Calculated properties

Within HSE06 hybrid DFT, InB3P4 (#215) is found to have a theoretical band gap of 0.53 eV.